Computed values

* NiCoSi2(001) surface [P2_1], thickness t = 13.3 Å: r2SCAN work function 4.82 eV
* Mo3TiN2(010) surface [Imm2], thickness t = 8.4 Å: PW91 work function 3.51 eV
* W3Ge2Si4, thin film exposing the (100) face, approximately 12 Å in thickness, {112}-oriented in the parent tetragonal frame, platinum in place of the outermost silicon: LDA work function 4.93 eV
* NiSi2 (nickel disilicide), thin film exposing the (111) face, ~12 Å thick, outermost Si replaced by Cu: revPBE work function 3.69 eV